{"compound": "amorphous Co₆₆B₂₇Fe₇ alloy", "method": "DFT (r2SCAN)", "remark": "a learned potential made the glass", "density [g/cm³]": 8.10}
{"compound": "a-Ge₃₉As₂₉Te₃₂", "method": "r²SCAN+rVV10", "remark": "a learned potential made the glass", "density [g/cm³]": 5.29}
{"compound": "amorphous 33.3Al₂O₃–66.7TiO₂ (mol%)", "method": "r²SCAN+rVV10", "remark": "a learned potential made the glass", "density [g/cm³]": 3.68}
{"compound": "a-Si₀.₄₉Y₀.₃Al₀.₂₁O₁.₀₂₃N₀.₄₈₁", "method": "r²SCAN+rVV10", "remark": "a learned potential made the glass", "density [g/cm³]": 3.66}
{"compound": "amorphous 44.9Ta₂O₅–55.1MgO (mol%)", "method": "r²SCAN+rVV10", "remark": "a learned potential made the glass", "density [g/cm³]": 6.751, "Young's modulus [GPa]": 107.068, "mean coordination of the cations": 5.510, "mean bond length [Å]": 1.995, "formation energy [eV/atom]": -3.040}
{"compound": "amorphous 94SiO₂–6MgO (mol%)", "method": "a learned potential", "density [g/cm³]": 2.216, "number density [atoms/nm³]": 66.626, "mean coordination of the cations": 4.024}
{"compound": "amorphous Si91Al9 oxynitride with 36% N", "method": "a learned potential", "density [g/cm³]": 2.613, "number density [atoms/nm³]": 78.420, "mean coordination of the cations": 3.997}
{"compound": "amorphous 86.4TiO₂–13.6La₂O₃ (mol%)", "method": "r²SCAN+rVV10", "remark": "a learned potential made the glass", "density [g/cm³]": 4.590, "Young's modulus [GPa]": 103.241, "mean coordination of the cations": 6.078, "mean bond length [Å]": 2.117, "formation energy [eV/atom]": -3.455}